Computed values

Compound; Symmetry; Method; Result
MgCr2(PO4)2; P-1; r2SCAN+U; "mean Bader basin volume (Mg) 5.2 Å³; mean Bader basin volume (Cr) 11.2 Å³; mean Bader basin volume (P) 2.8 Å³; mean Bader basin volume (O) 14.7 Å³"
CaIn7; Fm-3m; r2SCAN; "mean Bader basin volume (Ca) 14.7 Å³; mean Bader basin volume (In) 27.8 Å³"
K2PbNb2O7; I4/mmm; r2SCAN; "mean Bader basin volume (K) 19.1 Å³; mean Bader basin volume (Pb) 19.1 Å³; mean Bader basin volume (Nb) 8.9 Å³; mean Bader basin volume (O) 14.1 Å³"
FrKSnO3; C2/c; r2SCAN; "mean Bader basin volume (Fr) 37.7 Å³; mean Bader basin volume (K) 18.7 Å³; mean Bader basin volume (Sn) 12.3 Å³; mean Bader basin volume (O) 17.2 Å³"